Simulation summary

[r2SCAN+rVV10] a free-standing (110) film of 8 cation layers cut from monoclinic (P21/c) HfO2, with 5 H2O taken up on each face per 38 Å² cell (remark: not checked against measurements): cation-plane spacing d(1–2), numbered from the outermost plane, mean of top and bottom = 1.533 Å, cation-plane spacing d(2–3), numbered from the outermost plane, mean of top and bottom = 2.077 Å, cation-plane spacing d(3–4), numbered from the outermost plane, mean of top and bottom = 1.525 Å, cation-plane spacing d(4–5), numbered from the outermost plane, mean of top and bottom = 2.089 Å
[r2SCAN+rVV10] substrate-free Hf0.5Zr0.5O2 film with a thickness of 4 cation layers, cut parallel to the (100) plane of the polar Pca21 crystal, P ∥ c, alternating Hf/Zr planes, unpassivated (remark: not checked against measurements; it may have no barrier to the lower form; only metastable): distance between cation planes 1 and 2, counting from the positively polarised side = 2.660 Å, distance between cation planes 2 and 3, counting from the positively polarised side = 2.671 Å, distance between cation planes 3 and 4, counting from the positively polarised side = 2.676 Å
[r2SCAN+rVV10] a free-standing (101) film of 2 cation layers cut from tetragonal (P42/nmc) ZrO2, indexed on a 3.6 × 3.6 × 5.2 Å cell, with 4 H2O taken up on each face per 45 Å² cell (remark: not checked against measurements): cation-plane spacing d(1–2), numbered from the outermost plane, mean of top and bottom = 3.058 Å